compound  symmetry  case  method  remark  result
HfO2  Pca21  In on Hf's site  HSE06  -  total magnetisation (charge state 0) 1 μ_B; total magnetisation (charge state -1) 0 μ_B
monoclinic zirconia  -  Mg-Hf pair (MgZr–HfZr)  HSE06  the host may rearrange around Hf_Zr–Mg_Zr(+1)  total magnetisation (charge state +1) 1 μ_B